Computed values

With optB88-vdW//rev-vdW-DF2, we obtain for the step CpTiCl3 + AlI3 → CpTiCl2 + AlClI3 with all species adsorbed on the Al-terminated Al3Ti(110) facet (remark: this method puts whole depositions too far uphill; a bond is so stretched that an adsorbate may be little more than its pieces) a surface reaction energy ΔE, each adsorbate in its own cell of -0.17 eV.

Calculations on the elementary step acac* + HCOOH* -> Hacac* + HCOO* on the Rh(211) surface (Hacac: acetylacetone (enol), acac: acetylacetonate) with rev-vdW-DF2 (remark: not checked against measurements) yield a surface reaction energy ΔE, each adsorbate in its own cell of -0.58 eV.

With optB88-vdW//rev-vdW-DF2, we obtain for the reaction AlHBr2* → AlBr2* + H* on Mo(110) (remark: this method puts whole depositions too far uphill) a surface reaction energy ΔE, each adsorbate in its own cell of -0.05 eV.

With optB88-vdW//r2SCAN+rVV10, we obtain for the reaction [C4H11O3Si]* + Ru(tmm)(CO)3 → [C4H11O3Si]Ru(tmm)(CO)2* + CO (Ru(tmm)(CO)3 = tricarbonyl(trimethylenemethane)ruthenium) at a full inhibitor layer of butyltrihydroxysilane (bound by Si(nBu)(OH)3 → SiC4H11O3* + H*; 2.8 per nm²) on methylated amorphous SiO2 (a model of SiOCH), with 2.8 Si-CH3 and 1.4 OH per nm² (1.45 nm² cell) (remark: not checked against measurements; one patch of a glass that a learned potential made; the slab may have a lower form) a ΔEr for forming the adsorbed products from the non-interacting reactants of 0.56 eV and an energy of the separated products relative to the separated reactants of 0.76 eV.

Calculations on cleavage of chlorine from surface-bound SiCl2N(CH3)2, with SiClN(CH3)2 and Cl both staying adsorbed, on NiSi2(111) terminated by silicon with r2SCAN+rVV10//rev-vdW-DF2 (remark: not checked against measurements) yield a surface reaction energy ΔE, each adsorbate in its own cell of -0.39 eV.

With rev-vdW-DF2, we obtain for the formation of surface-bound Al(N(CH3)2) and N(CH3)2 fragments from adsorbed Al(N(CH3)2)2 on the (111) face of Al3Sc terminated by aluminum and scandium (remark: this method puts whole depositions too far uphill) a surface reaction energy ΔE, each adsorbate in its own cell of 0.39 eV.

With rev-vdW-DF2//r2SCAN+rVV10, we obtain for the reaction SnCl2(g) → SnCl2* (addition to dangling bonds; the Sn atom bridges the two sites) at two bonded surface atoms (bare Si and bare Si) on otherwise H-terminated Si(110) (1.25 nm² simulation cell) (remark: not checked against measurements) a product energy referenced to the separated reactants of -0.91 eV.

Calculations on the reaction Ge-H* + SiH3Cl → Ge-Cl* + SiH4 on Ge(100)-(2×1), with one H on each dimer atom (1.28 nm² cell) with ωB97M-V//r2SCAN+rVV10 (remark: not checked against measurements) yield a ΔEr for forming the adsorbed products from the non-interacting reactants of -0.11 eV, an energy of the separated products relative to the separated reactants of 0.11 eV and an energy of desorption of the volatile product of 0.22 eV.

Calculations on the reaction Ta((CH3)3CN)(CH3NCH2)(N(CH3)2)2* → Ta((CH3)3CN)(N(CH3)2)2* + CH3NCH2* on Si-terminated TaSi2(10-12) with optB88-vdW//rev-vdW-DF2 (remark: this method puts whole depositions too far uphill) yield a surface reaction energy ΔE, each adsorbate in its own cell of -1.08 eV.

With rev-vdW-DF2, we obtain for SiH(a) → H(a) + Si(a) on the Mo3Si(110) surface terminated by Si (remark: not checked against measurements) a surface reaction energy ΔE, each adsorbate in its own cell of 0.02 eV.

Calculations on the reaction O-[C4H12NSi]* + HfCp2Cl2 → O-Hf(C5H5)2Cl* + [C4H12NSi]Cl (HfCp2Cl2 = dichlorobis(cyclopentadienyl)hafnium) at a full inhibitor layer of bis(dimethylamino)dimethylsilane (bound by SiMe2(NMe2)2 + H* → SiC4H12N* + C2H7N; 1.7 per nm²), less one molecule per cell, on a-HfO2 (6.7 OH/nm²) (1.19 nm² periodic slab model) with r2SCAN+rVV10 (remark: not checked against measurements; one patch of a glass that a learned potential made) yield a ΔEr for forming the adsorbed products from the non-interacting reactants of 0.83 eV and an energy of the separated products relative to the separated reactants of 0.75 eV.

Calculations on the reaction Hf(OiPr)4 → C12H27HfO4* + H* (by C-H scission; Hf(OiPr)4 = tetraisopropoxohafnium) at a full inhibitor layer of butanethiol (bound by BuSH → C4H9* + S* + ½ H2; 2.7 per nm²), less one molecule per cell, on clean W(110) surface (1.48 nm² periodic slab model) with rev-vdW-DF2//r2SCAN+rVV10 (remark: not checked against measurements; no path to this product was searched; the inhibitors move aside, over an unknown barrier) yield a ΔEr for forming the adsorbed products from the non-interacting reactants of -1.88 eV.

Calculations on the reaction Mo(NH2)Br3* → Mo(HBr)(NH)Br2* on Mo/N-terminated β-Mo2N(001) with rev-vdW-DF2 (remark: this method puts whole depositions too far uphill) yield a surface reaction energy ΔE, each adsorbate in its own cell of 2.35 eV.

With optB88-vdW//rev-vdW-DF2, we obtain for the reaction CH2NH* → CHNH* + H* on Al/Ir-terminated IrAl(110) (remark: not checked against measurements) a surface reaction energy ΔE, each adsorbate in its own cell of -0.22 eV.

With r2SCAN+rVV10, we obtain for the reaction N-H* + Ru(tmm)(CO)3 → N-Ru(CO)3(tmm·H)* (Ru(tmm)(CO)3 = tricarbonyl(trimethylenemethane)ruthenium) on amorphous Si3N4 with surface densities of 4.3 NH2 and 4.3 NH per nm² (1.16 nm² periodic slab model) (remark: not checked against measurements; its edge-sharing tetrahedra may be unusually reactive; one patch of a glass that a learned potential made; the reference surface relaxed to a lower form; the slab has a lower form) a ΔEr for forming the adsorbed products from the non-interacting reactants of -0.34 eV.

With rev-vdW-DF2, we obtain for the surface reaction Ti(C6H6)(NH3)_ads → Ti(C6H6)(NH2)_ads + H_ads on TiN(100), N/Ti termination (remark: this method puts whole depositions too far uphill) a surface reaction energy ΔE, each adsorbate in its own cell of -0.52 eV.

With RPBE//rev-vdW-DF2, we obtain for cleavage of hydrogen from surface-bound CH2CHCHC, with CHCHCHC and H both staying adsorbed, on θ-CuAl2(001) terminated by aluminum (remark: not checked against measurements) a surface reaction energy ΔE, each adsorbate in its own cell of 0.85 eV.

Calculations on the carbon-depositing step CCHCHCCCHC* → CHCHCCCHC* + C* on the (211) face of iridium with rev-vdW-DF2 (remark: not checked against measurements) yield a surface reaction energy ΔE, each adsorbate in its own cell of -0.37 eV.

With rev-vdW-DF2, we obtain for the elementary step SiClI* → SiI* + Cl* on the Si-terminated (011) surface of PtSi (axes b < a < c) (remark: not checked against measurements) a surface reaction energy ΔE, each adsorbate in its own cell of -0.51 eV.

Calculations on the reaction Rh(C2H5)(PF3)2* → Rh(C2H4)(PF3)2* + H* on Al/Rh-terminated RhAl(110) with RPBE//rev-vdW-DF2 (remark: this method puts whole depositions too far uphill) yield a surface reaction energy ΔE, each adsorbate in its own cell of -0.27 eV.

With optB88-vdW//rev-vdW-DF2, we obtain for the surface reaction SiI2OC(CH3)(CHC(CH3)(O))(ads) → acac(ads) + SiI2(ads) on MnP-type RhSi(011) with Si termination (lattice parameters b < a < c) (acac: acetylacetonate) (remark: not checked against measurements) a surface reaction energy ΔE, each adsorbate in its own cell of 0.51 eV.

Calculations on SiCH2CHCH2(ads) → CH2CHCH2(ads) + Si(ads) on NiSi(111) (Ni/Si termination) with RPBE//rev-vdW-DF2 (remark: not checked against measurements; a pose that displaces a surface atom is lower) yield a surface reaction energy ΔE, each adsorbate in its own cell of -0.83 eV.

With rev-vdW-DF2, we obtain for the reaction Ti(N(CH3)2)4* → Ti(CH3NCH2)(N(CH3)2)3* + H* on Si-terminated C49-TiSi2(021) (axes a < c < b) (remark: this method puts whole depositions too far uphill) a surface reaction energy ΔE, each adsorbate in its own cell of -0.66 eV.

Calculations on the decomposition of surface-bound NCCN to surface-bound CCN and nitrogen adatom on Ru(10-15) with RPBE//rev-vdW-DF2 (remark: not checked against measurements) yield a surface reaction energy ΔE, each adsorbate in its own cell of -1.38 eV.